{"compound": "φ-In2Ag", "system": "point defect Na_In, 1 of 16 replaced", "method": "r²SCAN", "substitution energy E_sub [eV]": -0.36}
{"compound": "MoW2Ta2", "space_group": "R-3m", "system": "vanadium replacing W, 1 of 14 replaced", "method": "SevenNet-l3i5 (machine-learned potential)", "substitution energy E_sub [eV]": 0.24}
{"compound": "2H-tungsten ditelluride", "space_group": "P63/mmc", "system": "point defect Ca_W, 1 of 8 replaced", "method": "r2SCAN+rVV10", "substitution energy E_sub [eV]": 0.07}
{"compound": "Pt7Sc3Si4", "space_group": "P-1", "system": "point defect Hf_Sc (16-fold site), 1 of 6 replaced", "method": "r²SCAN", "substitution energy E_sub [eV]": 0.99}
{"compound": "HgSnS2", "space_group": "P3m1", "system": "point defect Br_S (site 1 of 2), 1 of 18 replaced", "method": "r²SCAN", "substitution energy E_sub [eV]": 0.20}
{"compound": "sodium gallate", "space_group": "I-42d", "system": "point defect Li_Na, 1 of 8 replaced", "method": "r²SCAN", "substitution energy E_sub [eV]": -0.21}
{"compound": "MnCaCs2F6", "space_group": "Fm-3m", "system": "point defect Cl_F, 1 of 18 replaced", "method": "LDA", "remark": "doubtful: it includes the strain energy of another functional's geometry", "substitution energy E_sub [eV]": 2.57}
{"compound": "Ag5InSn", "space_group": "C2/c", "system": "Hg substituting for In, 1 in 4", "method": "MACE-MPA-0 (machine-learned potential)", "substitution energy E_sub [eV]": 0.26}
{"compound": "Hg2Cd2Se3Te", "space_group": "P3m1", "system": "point defect As_Se (next to 1 Cd and 3 Hg), 1 of 12 replaced", "method": "r2SCAN+SOC", "remark": "doubtful: it includes the strain energy of another functional's geometry", "substitution energy E_sub [eV]": 1.32}
{"compound": "GaPt6Y", "space_group": "P4/mmm", "system": "point defect Li_Ga, 1 of 4 replaced", "method": "r2SCAN+SOC", "remark": "doubtful: it includes the strain energy of another functional's geometry", "substitution energy E_sub [eV]": 0.21}
{"compound": "Mo4SSe2Te5", "space_group": "Cm", "system": "point defect Br_Se (site 2 of 2), 1 of 4 replaced", "method": "LDA", "remark": "doubtful: it includes the strain energy of another functional's geometry", "substitution energy E_sub [eV]": 0.70}
{"compound": "PtCoF6", "space_group": "R-3", "system": "point defect Ga_Co, 1 of 4 replaced", "method": "r²SCAN", "substitution energy E_sub [eV]": -1.20}
{"compound": "Ag2Ti3", "space_group": "I4/mmm", "system": "point defect Zn_Ag, 1 of 18 replaced", "method": "r2SCAN+SOC", "remark": "doubtful: it includes the strain energy of another functional's geometry", "substitution energy E_sub [eV]": -0.31}
{"compound": "Al2ScCNO", "space_group": "R-3m", "system": "point defect As_O, 1 of 8 replaced", "method": "r²SCAN", "substitution energy E_sub [eV]": 8.37}
{"compound": "Ti2Ge", "space_group": "I4/mmm", "system": "point defect Pb_Ge, 1 of 10 replaced", "method": "PET-OMat-S (machine-learned potential)", "substitution energy E_sub [eV]": 1.95}
{"compound": "Y4As3Sb", "space_group": "Cmmm", "system": "Te substituting for Sb, 1 in 4", "method": "GGA-PBEsol", "substitution energy E_sub [eV]": -1.04}
{"compound": "Sc4As2SeS", "space_group": "P2/m", "system": "Cl substituting for S, 1 in 4", "method": "LDA", "remark": "doubtful: it includes the strain energy of another functional's geometry", "substitution energy E_sub [eV]": 1.13}
{"compound": "ordered inverse spinel zinc orthotitanate", "system": "point defect Ga_Ti, 1 of 4 replaced", "method": "SCAN+rVV10", "remark": "doubtful: it includes the strain energy of another functional's geometry", "substitution energy E_sub [eV]": 5.74}
{"compound": "Cu3AsSSe3", "space_group": "Cm", "system": "point defect Bi_As, 1 of 4 replaced", "method": "GGA-PBEsol", "substitution energy E_sub [eV]": -0.05}
{"compound": "SnNbS3Se", "space_group": "P3m1", "system": "point defect Bi_Sn (next to 6 S), 1 of 6 replaced", "method": "MACE-MPA-0 (machine-learned potential)", "remark": "doubtful: it includes the strain energy of another functional's geometry", "substitution energy E_sub [eV]": 1.17}
{"compound": "chalcopyrite CuGaTe2", "space_group": "I-42d", "system": "Ge substituting for Cu, 1 in 16", "method": "HSE", "remark": "doubtful: it includes the strain energy of another functional's geometry", "substitution energy E_sub [eV]": 2.77}
{"compound": "GaAl3As3Sb", "space_group": "Amm2", "system": "Cd substituting for Al (next to 2 As and 2 Sb), 1 in 12", "method": "HSE", "remark": "doubtful: it includes the strain energy of another functional's geometry", "substitution energy E_sub [eV]": 1.45}
{"compound": "In4Cu3Ni5", "space_group": "P3m1", "system": "point defect Sn_In (next to 3 Cu, 3 In and 8 Ni), 1 of 12 replaced", "method": "BEEF-vdW", "remark": "doubtful: it includes the strain energy of another functional's geometry", "substitution energy E_sub [eV]": -0.13}
{"compound": "cadmium stannate", "space_group": "Pbam", "system": "point defect Se_O (5-fold site), 1 of 16 replaced", "method": "LDA", "remark": "doubtful: it includes the strain energy of another functional's geometry", "substitution energy E_sub [eV]": 3.63}
{"compound": "IrSr6Ba8", "space_group": "R-3", "system": "point defect Rb_Ba (12-fold site), 1 of 16 replaced", "method": "PET-OMat-S (machine-learned potential)", "substitution energy E_sub [eV]": 0.29}
{"compound": "Hf2Ta2Se7Te", "space_group": "Pm", "system": "Cl substituting for Se (site 5 of 7), 1 in 14", "method": "rev-vdW-DF2", "remark": "doubtful: it includes the strain energy of another functional's geometry", "substitution energy E_sub [eV]": -0.66}
{"compound": "VMo2ZrS8", "space_group": "Imm2", "system": "point defect In_Mo, 1 of 4 replaced", "method": "rVV10", "substitution energy E_sub [eV]": 4.28}
{"compound": "ZrPdSi", "space_group": "Pnma", "system": "Cd substituting for Pd, 1 in 8", "method": "HSE", "substitution energy E_sub [eV]": 2.63}
{"compound": "PtNiCuAl", "space_group": "Pmmm", "system": "Mn substituting for Ni, 1 in 8", "method": "SevenNet-0 (machine-learned potential)", "substitution energy E_sub [eV]": 0.59}
{"compound": "Zn2Hg2SeTe3", "space_group": "P-4m2", "system": "point defect In_Zn, 1 of 8 replaced", "method": "r²SCAN", "substitution energy E_sub [eV]": 0.77}
{"compound": "Al2Cu8NiRu", "space_group": "P3m1", "system": "point defect Au_Ni, 1 of 4 replaced", "method": "HSE", "substitution energy E_sub [eV]": 0.30}
{"compound": "Zn15Ir", "space_group": "P-6m2", "system": "point defect Cd_Zn (site 1 of 5), 1 of 45 replaced", "method": "PET-OMAD-S (machine-learned potential)", "substitution energy E_sub [eV]": 0.34}